We ran GW (G0W0 from PBE) on TaVO5 (space group Pm) and found that its computed band gap is 1.9 eV.